When a sheet of HfSn2S6 in P-31m (2 layers) is calculated with HSE06+D3, the ionization potential (IP) is 7.52 eV.